Calculated properties

With DFT-LDA, we obtain for SiSn in P6_3mc, no. 186 a bulk modulus B_0 of 66 GPa. Calculations on Mo2Re2SSe7 in Cm (+0.8% uniaxial strain along [001]) with r2SCAN+D3(BJ) yield a maximum first-shell bond length around sulfur of 2.390 Å and an average strain perpendicular to the loading direction of -0.215 %.